Ag2MgSnS4 (space group P-42m)
functional: r²SCAN + spin-orbit coupling
remark: The undoped crystal's own electrons and holes change the coefficient by 10 μV/K or more up to 10¹⁹ per cm³ at 900 K, and the second set's often at heavier doping and lower temperature too. Those values hang on the gap, and on giving electrons and holes the same relaxation time. r2SCAN usually makes a gap too narrow. HSE06 gives these bands a gap of 1.58 eV
undoped carriers of each sign (600 K): 6.8e+15 per cm³
undoped carriers of each sign (900 K): 3.2e+17 per cm³